Crystal, Space group, Case, Functional, Remark, Result
V₂W₃N₅, "P6̄m2, No. 187", "neutral missing vanadium atom, 40-atom supercell, referenced to the pure elements", OFR2, doubtful: it includes the strain energy of another functional's geometry, defect formation energy 3.20 eV
Mg₂TiO₄, "P1̄, No. 2", -, PBEsol, -, hole mass (harmonic mean over directions) 0.870 m_e
Pb2SeTe, R3m, "As substituting for Se, 1 in 7", r2SCAN, -, lattice constant a 4.353 Å; lattice constant c 24.06 Å; mean distance from the doped site to its 6 nearest neighbours 3.095 Å; change in volume per atom -1.629 %
TaRuRhGe, I-4m2, "(100) surface, 6.0 Å film", r2SCAN, -, mean distance to the nearest neighbour 2.633 Å; distance between the film's outermost nuclei 4.147 Å; shortest distance between two atoms 2.569 Å
hexagonal Rb₂GeF₆, "P6₃mc, No. 186", "barium-for-rubidium substitution (site 1 of 2), site fraction 1/8", HSE06, -, lattice constant a 6.042 Å; lattice constant c 9.734 Å; mean distance from the doped site to its 12 nearest neighbours 2.974 Å; change in volume per atom -0.408 %
Pb₃SeSTe, "C2/c, No. 15", -, HSE06, -, theoretical band gap 0.76 eV
La5CS4, I4/m, "(110) surface, 12.9 Å film", r2SCAN+SOC, doubtful: it includes the strain energy of another functional's geometry, surface energy 0.84 J/m²
In₂BiSb, "P4̄m2, No. 115", -, HSE06, doubtful: it includes the strain energy of another functional's geometry, energy of mixing from InSb and InBi in the F-43m structure 5.708 meV/atom
BeCdSe2, Pna21, "Sb substituting for Se (site 1 of 2), 1 in 16", PET-OMat-S (machine-learned potential), -, substitution energy 2.39 eV
CaRh₆As₄, "P6̄m2, No. 187", "neutral hydrogen interstitial defect, 33-atom supercell, referenced to the pure elements", r2SCAN+D3(BJ)-ATM, -, defect formation energy 0.59 eV
Ti₂N, "P3̄m1, No. 164", -, r2SCAN, -, density of states within about 0.4 eV of the Fermi level 0.753 states/eV per atom
TaWS₄, "P6̄m2, No. 187", -, r2SCAN+D3(BJ), -, density of states within about 0.4 eV of the Fermi level 0.334 states/eV per atom
(010) Ba₇Sb₄O surface, "C2/m, No. 12", 8.5 Å slab, r2SCAN, -, ionization potential 3.02 eV
InGa3PAs3, P1, "Sn substituting for Ga (next to 3 As and 1 P), 1 in 12", PBEsol, doubtful, substitution energy 1.07 eV
Ag₃NO₃Se, "R3c, No. 161", "manganese-for-silver substitution, site fraction 1/12", PBEsol, "doubtful: the moment doesn't fit the electron count, so bands are partly filled on this k-mesh", net spin moment of the cell 4.929 μB; largest spin moment on one atom 3.955 μB
α-Zn₃V₂O₈, -, "iron-for-vanadium substitution, site fraction 1/4", r2SCAN+rVV10, doubtful: the cell isn't fully relaxed, substitution energy 6.04 eV
(100) V₃W₂Mo₃ surface, "Immm, No. 71", 4.6 Å slab, r2SCAN, -, surface energy 3.57 J/m²
LaRuPdSi₂, "I4̄m2, No. 119", -, HSE06, -, density of states within about 0.2 eV of the Fermi level 0.315 states/eV per atom
(101̄1) Co₅Ge₃ surface, "P6₃/mcm, No. 193", 5.6 Å slab, HSE06, -, work function 4.25 eV
(0001) trigonal Na₃InCl₆ surface, -, 12.4 Å slab, mTASK, -, electron affinity 3.17 eV
(101̄0) Zr₂NbCN₂ surface, "P3̄m1, No. 164", 11.1 Å slab, PBEsol, -, surface energy 2.66 J/m²
Al4B3P3As4, R3m, "neutral P vacancy (site 1 of 3), 56-atom cell, from the pure elements", r2SCAN, -, defect formation energy 3.99 eV
Sc₄CSeS₂, "I4/mmm, No. 139", -, BLYP, -, theoretical band gap 0.00 eV
WMoS₂Se₂, "P6̄m2, No. 187", "neutral antisite molybdenum on the tungsten sublattice (next to 6 S), 36-atom supercell, referenced to the pure elements", optB88-vdW, doubtful: it includes the strain energy of another functional's geometry, defect formation energy -0.25 eV